We ran r²SCAN on La5Cu2Al (I4/mcm) and found that its ħω_p is 2.30 eV, its root-mean-square Fermi velocity is 2.28 ×10⁵ m/s, its ρ·λ is 23.8 ×10⁻¹⁶ Ω m², its lowest plasma frequency ωp is 2.20 eV, its max. plasma freq. is 2.47 eV and its electrical resistivity times electron mean free path (ρ·λ) for transport along the best axis is 21.7 ×10⁻¹⁶ Ω m².